With r²SCAN and r²SCAN+rVV10, we obtain for Mg2TeSe (R3m) (remark: signs depend on the cell's orientation) a Pockels coefficient (r33) of -0.39 pm/V. With DFT-r2SCAN, we obtain for the 197Au Mössbauer spectrum of Au2Zn2Sn (P4/mbm) a quadrupole splitting (Au) of -1.64 mm/s, a field gradient Vzz (Au) of -14.5 ×10²¹ V/m² and a field gradient's asymmetry (Au) of 0.66. Calculations on quaternary Heusler MnFeCoGa (F-43m) with r²SCAN with spin–orbit coupling yield an orbital moments (spins along [1 −1 1], Mn) of 0.009 μB, an orbital moments (spins along [1 −1 1], Fe) of 0.053 μB, an orbital moments (spins along [1 −1 1], Ga) of -0.004 μB, an orbital moments (spins along [110], Mn) of 0.019 μB and an orbital moments (spins along [110], Fe) of 0.051 μB. With r²SCAN+rVV10, we obtain for mercuric amidochloride (Pmma) (300 K) a lattice thermal conductivity within one 100 nm grain (a) of 3.2 W/(m K), a lattice thermal conductivity within one 100 nm grain (b) of 0.89 W/(m K) and a lattice thermal conductivity within one 100 nm grain (c) of 1.0 W/(m K). With r²SCAN with HSE06 band edges, we obtain for V on Cd's site in Cd2BeO3 (Cmc21) (remark: further charges may be stable) a transition level below conduction band (+3/+2) of 0.83 eV. Calculations on BaFeCoAs2 (I-4m2) with r²SCAN with spin–orbit coupling yield a magnetic anisotropy constant of 0.49 MJ/m³ and a magnetic anisotropy energy of 0.16 meV per magnetic atom. Calculations on Li2Hg2TeO6 (C2/m) with DFT-r2SCAN yield a field gradient Vzz (Hg) of -62.3 ×10²¹ V/m² and a field gradient's asymmetry (Hg) of 0.20. With r²SCAN with spin–orbit coupling, we obtain for La2FeN3 (C2/c) an orbital moments (spins along b, Fe) of 0.025 μB and an orbital moments (spins along [1 0 −2], Fe) of 0.020 μB. With DFT-r2SCAN, we obtain for a-In14Sb10Se76 a static dielectric constant of 14.698. With r²SCAN+rVV10, we obtain for Na2Ce2US6 (C2/m) an other spins edge below the valence band top of 2.06 eV and an other spins edge above the conduction band bottom of 0.80 eV. With r²SCAN+rVV10, we obtain for AgHgPaBr6 (P-31c) a field gradient Vzz (Hg) of -2.73 ×10²¹ V/m², a field gradient's asymmetry (Hg) of 0.00, a quadrupole coupling size (Hg) of 25.6 MHz and a highest NQR line (Hg) of 12.8 MHz. Calculations on Mg2AuZn6 (C2/m) with DFT-r2SCAN yield a quadrupole coupling size (Au) of 311 MHz and a highest NQR line (Au) of 157 MHz.